DFT results

MgInF3 [Pm-3m]; hybrid DFT (HSE06); average volume per atom 14 Å³/atom
orthorhombic lithium orthothiostannate (Li4SnS4) [I222, orthorhombic]; DFT (PBEsol); average volume per atom 20 Å³/atom